ZrC in R3m
functional: DFT (PBE)
theoretical smallest direct gap: 0.685 eV

rock-salt PbSe in Fm-3m
functional: DFT (PBEsol)
theoretical smallest direct gap: 0.173 eV
measured: smallest direct gap = 0.29 eV (rocksalt, 300 K)

HfZr2O6 in Immm
functional: DFT (PBEsol)
theoretical smallest direct gap: 3.579 eV

InCuF4 in C2/m
functional: LDA (VWN)
remark: doubtful: the gap is so narrow that the bands may be crossed or inverted
theoretical smallest direct gap: 0.179 eV